F⁻-mediated splitting of Si(OH)$_3$-OSiH$_3$ (SiO$_2$ model cluster) at its Si–O bond under aqueous conditions, 2 further explicit waters, etchant at 1 mol/L, associative path / LC-ωPBE-D3(BJ)/SMD//B3LYP-D4 (remark: this method missed its lab check) / ΔG‡(25 °C, largest rise from reactants or any earlier minimum): 51.3 kJ mol⁻¹ / log₁₀(k$_{TST}$/s⁻¹) per bond (25 °C, [etchant] = 1 M): 3.8
H$_3$O⁺-assisted Ga–As bond oxidation by H$_2$O$_2$ in aqueous solution for the Ga(OH)$_2$(H$_2$O)-AsH$_2$ cluster model of GaAs, 3 further explicit waters, etchant at 1 mol/L, its parts already together, an alternative to the lowest path found, one-step oxidation / ωB97M-V/SMD//B3LYP-D4 (remark: this method missed its lab check; a closed shell was kept, though an open one is lower; probably too high, as this functional overestimates saddles with a long O-O bond; the metal has fewer neighbors than in many solids, so may react far more easily than its film; the metal may hold too few waters; ωB97M-V's barriers on metals are below measured ones) / ΔG‡(25 °C, largest rise from reactants or any earlier minimum): 131.1 kJ mol⁻¹
the aqueous cleavage of the Si-O bond of Si(CH2Cl)(OH)2-OSiH3 (a cluster model of a low-k film or a silane's monolayer) by HF with H3O⁺, 3 further explicit waters, etchant at 1 mol/L, its parts already together, associative path / PBE0-D3(BJ)/SMD//B3LYP-D4 (remark: this method missed its lab check) / ΔG‡(25 °C, largest rise from reactants or any earlier minimum): 71.7 kJ mol⁻¹ / lg(k/s⁻¹) per bond from Eyring theory at 25 °C and c(preassociated etchant) = 1 mol/L: 0.2
silicon nitride wet-etch step in which H2O cleaves the Si-N bond of the model cluster Si(NH2)3-NHSi(OH)3 in aqueous solution, associative reaction in pure water with 3 more waters included explicitly / ωB97M-V/SMD//B3LYP-D4 (remark: this method missed its lab check; probably overstates the barrier, as another protonated group would leave first; ωB97M-V's Si-N barriers are far below those from measured etch rates) / largest free energy barrier at 25 °C measured from the reactants or any preceding on- or off-pathway minimum: 65.6 kJ mol⁻¹ / log₁₀(k$_{TST}$/s⁻¹) per bond (pure H₂O, 25 °C): 1.3
Ga-As bond breaking by H$_3$PO$_4$(aq) in GaAs modeled as a Ga(OH)$_2$(H$_2$O)-AsH$_2$ cluster, no further explicit waters, etchant at 1 mol/L, a path on which the metal first binds the new group / LC-ωPBE-D3(BJ)/SMD//B3LYP-D4 (remark: this method missed its lab check; the metal has fewer neighbors than in many solids, so may react far more easily than its film; the metal may hold too few waters; ωB97M-V's barriers on metals are below measured ones) / ΔG‡(25 °C, largest rise from reactants or any earlier minimum): 57.5 kJ mol⁻¹ / log₁₀(k$_{TST}$/s⁻¹) per bond (25 °C, [etchant] = 1 M): 2.7
Si-Si bond cleavage in SiH$_2$(OH)-SiF$_3$ (a cluster model of silicon) by HF$_2$⁻ in aqueous solution, 3 further explicit waters, etchant at 1 mol/L, an alternative to the lowest path found, associative path / PBE0-D3(BJ)/SMD//B3LYP-D4 (remark: this method missed its lab check) / ΔG‡(25 °C, largest rise from reactants or any earlier minimum): 28.4 kJ mol⁻¹
Si–C bond-breaking reaction of Si(OH)$_3$-C(SiH$_3$)$_3$ (a cluster modeling SiC or SiCO) with F⁻ in water, 3 further explicit waters, etchant at 1 mol/L, associative path / ωB97M-V/SMD//B3LYP-D4 (remark: this method missed its lab check) / ΔG‡(25 °C, largest rise from reactants or any earlier minimum): 77.0 kJ mol⁻¹ / log₁₀(k$_{TST}$/s⁻¹) per bond (25 °C, [etchant] = 1 M): -0.7 / log10 of the dilute-limit bimolecular TST rate constant per bond in M⁻¹ s⁻¹ at 25 °C: -0.7
acidic hydrolysis of the Si-Si bond of Si(SiH$_3$)$_2$(OH)-SiH$_3$ (Si cluster model) by H$_3$O⁺(aq), 3 further explicit waters, etchant at 1 mol/L, direct path with no adduct / LC-ωPBE-D3(BJ)/SMD//B3LYP-D4 (remark: this method missed its lab check; probably too high, as the hydronium must stay beside the bond) / ΔG‡(25 °C, largest rise from reactants or any earlier minimum): 174.2 kJ mol⁻¹ / log₁₀(k$_{TST}$/s⁻¹) per bond (25 °C, [etchant] = 1 M): -17.7
the aqueous cleavage of the Sn-N bond of Sn(OH)3-NHSn(OH)3 (a cluster model of the oxidised surface of a nitride of Sn) by water, 3 further explicit waters, in pure water, hydrolysis / ωB97M-V/C-PCM//B3LYP-D4 (remark: this method missed its lab check; the metal has fewer neighbors than in many solids, so may react far more easily than its film; the metal may hold too few waters; ωB97M-V's barriers on metals are below measured ones; forms with a further bridge, which can be much lower, were left out) / ΔG‡(25 °C, largest rise from reactants or any earlier minimum): 52.6 kJ mol⁻¹ / log₁₀(k$_{TST}$/s⁻¹) per bond (pure H₂O, 25 °C): 3.6
neutral aqueous hydrolysis of Si(OH)$_3$–OSiH$_3$ (a cluster mimicking SiO$_2$) at the Si–O bond, 3 further explicit waters, in pure water, associative path / ωB97M-V/C-PCM//B3LYP-D4 (remark: this method missed its lab check) / ΔG‡(25 °C, largest rise from reactants or any earlier minimum): 92.6 kJ mol⁻¹ / log₁₀(k$_{TST}$/s⁻¹) per bond (pure H₂O, 25 °C): -3.4
wet-etch reaction in which liquid water breaks the Si-Si bond of silicon modeled as a SiHF$_2$-SiH$_3$ cluster, 3 further explicit waters, in pure water, associative path / PBE0-D3(BJ)/SMD//B3LYP-D4 (remark: this method missed its lab check) / ΔG‡(25 °C, largest rise from reactants or any earlier minimum): 80.4 kJ mol⁻¹ / log₁₀(k$_{TST}$/s⁻¹) per bond (pure H₂O, 25 °C): -1.3
cleavage of the Ge–H bond in the germanium cluster model Ge(GeH$_3$)F$_2$–H by HF in aqueous solution, 3 further explicit waters, etchant at 1 mol/L, associative path / r2SCAN-D4/SMD//B3LYP-D4 (remark: this method missed its lab check; ωB97M-V's barriers for Ge and SiGe are far above those from measured etch rates) / ΔG‡(25 °C, largest rise from reactants or any earlier minimum): 90.8 kJ mol⁻¹ / log₁₀(k$_{TST}$/s⁻¹) per bond (25 °C, [etchant] = 1 M): -3.1
Si-N bond breaking by H$_3$PO$_4$(aq) in SiBN modeled as a Si(NH$_2$)$_3$-NHBH$_2$ cluster, 3 further explicit waters, etchant at 1 mol/L, an alternative to the lowest path found, associative path / LC-ωPBE-D3(BJ)/SMD//B3LYP-D4 (remark: this method missed its lab check; ωB97M-V's Si-N barriers are far below those from measured etch rates) / ΔG‡(25 °C, largest rise from reactants or any earlier minimum): 111.7 kJ mol⁻¹
attack of HF(aq) that breaks the Si–N bond of Si(NH$_2$)(OH)$_2$-N(SiH$_3$)$_2$ (a cluster representing silicon nitride), 3 further explicit waters, etchant at 1 mol/L, associative path / LC-ωPBE-D3(BJ)/SMD//B3LYP-D4 (remark: this method missed its lab check; probably overstates the barrier, as another protonated group would leave first; a lower path may exist; ωB97M-V's Si-N barriers are far below those from measured etch rates) / ΔG‡(25 °C, largest rise from reactants or any earlier minimum): 73.7 kJ mol⁻¹ / log₁₀(k$_{TST}$/s⁻¹) per bond (25 °C, [etchant] = 1 M): -0.1
water-induced Ge–H bond rupture in Ge(SiH$_3$)$_3$–H, a cluster model for SiGe, in aqueous solution, 3 further explicit waters, in pure water, direct path with no adduct / ωB97M-V/C-PCM//B3LYP-D4 (remark: this method missed its lab check; ωB97M-V's barriers for Ge and SiGe are far above those from measured etch rates) / ΔG‡(25 °C, largest rise from reactants or any earlier minimum): 219.5 kJ mol⁻¹ / log₁₀(k$_{TST}$/s⁻¹) per bond (pure H₂O, 25 °C): -25.7
aqueous Si-O scission with the HF/H$_3$O⁺ pair as the etchant (SiF$_3$-OSi(OH)$_3$ cluster for SiO$_2$), 3 further explicit waters, etchant at 1 mol/L, its parts already together, associative path / LC-ωPBE-D3(BJ)/SMD//B3LYP-D4 (remark: this method missed its lab check) / ΔG‡(25 °C, largest rise from reactants or any earlier minimum): 44.4 kJ mol⁻¹ / lg(k/s⁻¹) per bond from Eyring theory at 25 °C and c(preassociated etchant) = 1 mol/L: 5.0
the aqueous cleavage of the Si-N bond of SiF-NH at a corner of the cage Si4(NH)6, whose other corners bear H (a cluster model of silicon nitride) by HF with H3O⁺, 3 further explicit waters, etchant at 1 mol/L, its parts already together, associative path / LC-ωPBE-D3(BJ)/SMD//B3LYP-D4 (remark: this method missed its lab check; ωB97M-V's Si-N barriers are far below those from measured etch rates) / ΔG‡(25 °C, largest rise from reactants or any earlier minimum): 12.9 kJ mol⁻¹ / lg(k/s⁻¹) per bond from Eyring theory at 25 °C and c(preassociated etchant) = 1 mol/L: 10.5
hydrolytic cleavage of the silicon–oxygen bond of the SiO$_2$ model compound Si(OSiH$_3$)$_2$(OCH$_3$)-OSiH$_3$ facilitated by aqueous H$_3$PO$_4$, 3 further explicit waters, etchant at 1 mol/L, an alternative to the lowest path found, associative path / ωB97M-V/C-PCM//B3LYP-D4 (remark: this method missed its lab check) / ΔG‡(25 °C, largest rise from reactants or any earlier minimum): 140.6 kJ mol⁻¹
the aqueous cleavage of the Si-N bond of Si(NH2)2F-NHSiH3 (a cluster model of silicon nitride) by HF2⁻, 2 further explicit waters, etchant at 1 mol/L, an alternative to the lowest path found, associative path / ωB97M-V/C-PCM//B3LYP-D4 (remark: this method missed its lab check; ωB97M-V's Si-N barriers are far below those from measured etch rates) / ΔG‡(25 °C, largest rise from reactants or any earlier minimum): 63.6 kJ mol⁻¹
the aqueous cleavage of the Si-N bond of Si(NH2)2F-NHSiH3 (a cluster model of silicon nitride) by OH⁻, 4 further explicit waters, etchant at 1 mol/L, associative path / ωB97M-V/C-PCM//B3LYP-D4 (remark: this method missed its lab check; ωB97M-V's Si-N barriers are far below those from measured etch rates) / ΔG‡(25 °C, largest rise from reactants or any earlier minimum): 58.7 kJ mol⁻¹ / log₁₀(k$_{TST}$/s⁻¹) per bond (25 °C, [etchant] = 1 M): 2.5
Si–O bond cleavage in SiF$_3$-OSiH$_3$ (SiO$_2$ cluster model) by two HF molecules in aqueous solution, 3 further explicit waters, etchant at 1 mol/L, its parts already together, an alternative to the lowest path found, associative path / DLPNO-CCSD(T)/CBS//B3LYP-D4 plus ωB97M-V/SMD solvation (remark: this method missed its lab check) / ΔG‡(25 °C, largest rise from reactants or any earlier minimum): 52.4 kJ mol⁻¹
attack of NH$_3$(aq) that breaks the Si–N bond of Si(NHSiH$_3$)$_2$F-NHSiH$_3$ (a cluster representing silicon nitride), 3 further explicit waters, etchant at 1 mol/L, an alternative to the lowest path found, associative path / r2SCAN-D4/SMD//B3LYP-D4 (remark: this method missed its lab check; ωB97M-V's Si-N barriers are far below those from measured etch rates) / ΔG‡(25 °C, largest rise from reactants or any earlier minimum): 78.3 kJ mol⁻¹
Ge–H bond cleavage in the germanium cluster model Ge(GeH$_3$)$_2$(OH)-H by HF$_2$⁻ in aqueous solution, 3 further explicit waters, etchant at 1 mol/L, associative path / ωB97M-V/C-PCM//B3LYP-D4 (remark: this method missed its lab check; ωB97M-V's barriers for Ge and SiGe are far above those from measured etch rates) / ΔG‡(25 °C, largest rise from reactants or any earlier minimum): 120.0 kJ mol⁻¹ / log₁₀(k$_{TST}$/s⁻¹) per bond (25 °C, [etchant] = 1 M): -8.2
H$_3$PO$_4$-promoted aqueous hydrolysis of the Si-Si bond of Si(SiH$_3$)(OH)$_2$-SiH$_3$ (Si cluster model), 3 further explicit waters, etchant at 1 mol/L, direct path with no adduct / LC-ωPBE-D3(BJ)/SMD//B3LYP-D4 (remark: this method missed its lab check) / ΔG‡(25 °C, largest rise from reactants or any earlier minimum): 106.3 kJ mol⁻¹ / log₁₀(k$_{TST}$/s⁻¹) per bond (25 °C, [etchant] = 1 M): -5.8
aqueous cleavage of the Zn-O bond of Zn(OH)(H2O)2-OIn(OH)2(H2O) (a cluster model of an oxide of In, Ga, Zn or Sn, such as IGZO or ITO) by H2O2 (keeping its O-O bond), 3 further explicit waters, etchant at 1 mol/L, a path on which the metal first binds the new group / ωB97M-V/SMD//B3LYP-D4 (remark: this method missed its lab check; the metal has fewer neighbors than in many solids, so may react far more easily than its film; the metal may hold too few waters; ωB97M-V's barriers on metals are below measured ones; forms with a further bridge, which can be much lower, were left out) / ΔG‡(25 °C, largest rise from reactants or any earlier minimum): 31.9 kJ mol⁻¹ / log₁₀(k$_{TST}$/s⁻¹) per bond (25 °C, [etchant] = 1 M): 7.2
scission of the Si-N bond of Si(OH)$_3$-N(SiH$_3$)$_2$ (a Si3N4 model cluster) by H$_2$PO$_4$⁻ in aqueous solution, 3 further explicit waters, etchant at 1 mol/L, associative path / ωB97M-V/SMD//B3LYP-D4 (remark: this method missed its lab check; ωB97M-V's Si-N barriers are far below those from measured etch rates) / ΔG‡(25 °C, largest rise from reactants or any earlier minimum): 67.2 kJ mol⁻¹ / log₁₀(k$_{TST}$/s⁻¹) per bond (25 °C, [etchant] = 1 M): 1.0 / log10 of the dilute-limit bimolecular TST rate constant per bond in M⁻¹ s⁻¹ at 25 °C: 1.0
aqueous cleavage of the B-O bond of B(OH)2-OSi(OH)3 (a cluster model of borosilicate glass) by water (helped by acetic acid), 3 further explicit waters, etchant at 1 mol/L, associative path / PBE0-D3(BJ)/SMD//B3LYP-D4 (remark: this method missed its lab check) / ΔG‡(25 °C, largest rise from reactants or any earlier minimum): 43.6 kJ mol⁻¹ / log₁₀(k$_{TST}$/s⁻¹) per bond (25 °C, [etchant] = 1 M): 5.2
aqueous cleavage of the Si-O bond of Si(OH)2-O in the ring Si(OH)2O(Si(OH)2O)3 (a cluster model of SiO2) by HF with H3O⁺, 3 further explicit waters, etchant at 1 mol/L, its parts already together, an alternative to the lowest path found, associative path / PBE0-D3(BJ)/SMD//B3LYP-D4 (remark: this method missed its lab check) / ΔG‡(25 °C, largest rise from reactants or any earlier minimum): 46.7 kJ mol⁻¹
reaction of [BF$_3$-OH]⁻ with HF in water that breaks the B-O bond of the anion, 3 further explicit waters, etchant at 1 mol/L, direct path with no adduct / ωB97M-V/SMD//B3LYP-D4 (remark: this method missed its lab check) / ΔG‡(25 °C, largest rise from reactants or any earlier minimum): 106.6 kJ mol⁻¹ / log₁₀(k$_{TST}$/s⁻¹) per bond (25 °C, [etchant] = 1 M): -5.9 / log10 of the dilute-limit bimolecular TST rate constant per bond in M⁻¹ s⁻¹ at 25 °C: -5.9
the aqueous cleavage of the B-O bond of B(OH)2-OSi(OH)3 (a cluster model of borosilicate glass) by water (helped by H2PO4⁻), 3 further explicit waters, etchant at 1 mol/L, an alternative to the lowest path found, associative path / r2SCAN-D4/SMD//B3LYP-D4 (remark: this method missed its lab check) / ΔG‡(25 °C, largest rise from reactants or any earlier minimum): 23.6 kJ mol⁻¹
neutral aqueous hydrolysis of Si(OSiH$_3$)(OH)$_2$–OSiH$_3$ (a cluster mimicking SiO$_2$) at the Si–O bond, 3 further explicit waters, in pure water, associative path / DLPNO-CCSD(T)/CBS//B3LYP-D4 plus ωB97M-V/SMD solvation (remark: this method missed its lab check) / ΔG‡(25 °C, largest rise from reactants or any earlier minimum): 99.4 kJ mol⁻¹ / log₁₀(k$_{TST}$/s⁻¹) per bond (pure H₂O, 25 °C): -4.6
Ge-Ge bond cleavage by HCl in the germanium cluster model Ge(GeH$_3$)(OH)$_2$-GeH$_3$ in water, 3 further explicit waters, etchant at 1 mol/L, its parts already together, direct path with no adduct / r2SCAN-D4/SMD//B3LYP-D4 (remark: this method missed its lab check; ωB97M-V's barriers for Ge and SiGe are far above those from measured etch rates) / largest free energy barrier at 25 °C measured from the reactants or any preceding on- or off-pathway minimum: 123.7 kJ mol⁻¹ / lg(k/s⁻¹) per bond from Eyring theory at 25 °C and c(preassociated etchant) = 1 mol/L: -8.9